* tetragonal FeInTeO6 in #102: r2SCAN+U average vibrational frequency of the iron atoms 241 cm⁻¹, average vibrational frequency of the indium atoms 179 cm⁻¹, average vibrational frequency of the tellurium atoms 257 cm⁻¹, average vibrational frequency of the oxygen atoms 461 cm⁻¹
* Ba3Al4O9 in P-1: r²SCAN average vibrational frequency of the barium atoms 101 cm⁻¹, average vibrational frequency of the aluminum atoms 480 cm⁻¹, average vibrational frequency of the oxygen atoms 443 cm⁻¹
* orthorhombic Ca2Rh5B4 in #69: r²SCAN average vibrational frequency of the calcium atoms 173 cm⁻¹, average vibrational frequency of the rhodium atoms 182 cm⁻¹, average vibrational frequency of the boron atoms 478 cm⁻¹
* hexagonal TiS in #187: r²SCAN average vibrational frequency of the titanium atoms 264 cm⁻¹, average vibrational frequency of the sulfur atoms 312 cm⁻¹
* monoclinic AlTaO4 in #14: r²SCAN average vibrational frequency of the aluminum atoms 372 cm⁻¹, average vibrational frequency of the tantalum atoms 173 cm⁻¹, average vibrational frequency of the oxygen atoms 487 cm⁻¹
* tetragonal KTlCl4 in #88: r2SCAN+rVV10 average vibrational frequency of the potassium atoms 112 cm⁻¹, average vibrational frequency of the thallium atoms 79 cm⁻¹, average vibrational frequency of the chlorine atoms 148 cm⁻¹
* Zn2SiO4 in I-42d: r²SCAN average vibrational frequency of the zinc atoms 188 cm⁻¹, average vibrational frequency of the silicon atoms 580 cm⁻¹, average vibrational frequency of the oxygen atoms 505 cm⁻¹
* cubic Cu3AsS4 in #215: r²SCAN average vibrational frequency of the copper atoms 126 cm⁻¹, average vibrational frequency of the arsenic atoms 177 cm⁻¹, average vibrational frequency of the sulfur atoms 248 cm⁻¹